Σ17 (410)[001] symmetric tilt grain boundary in fluorite NiSi2 by r²SCAN + Landauer transport (remark: this method missed its lab check on pure metals' clean boundaries; a lower structure may exist; may not be converged) → ASR (area-specific resistance) 3.56 fΩ m², mean reflection coefficient for electrons 64.9 %, Landauer–Büttiker conductance per unit area 0.1825 ×10¹⁵ S/m²